Si-doped GaSb (F-43m, 6.25% of Sb sites substituted, 1.1×10²¹ cm⁻³), periodic array of neutral dopants, at the undoped r2SCAN+rVV10 lattice, no spin-orbit coupling; HSE06 on r2SCAN geometries (remark: not checked against measurements); dopant scattering potential for holes (rms matrix element times cell volume, between states 0.73 Å⁻¹ apart and 0.32 eV from the band edge): 15 eV Å³